r²SCAN predicts that S segregated at the Σ9 (221)[1-10] symmetric tilt grain boundary in fcc Cu (most stable interstitial site, one solute atom per 0.77 nm²) (remark: this method missed its lab check) has an impurity segregation energy with respect to the substitutional position in bulk Cu (negative = attractive) of -0.42 eV.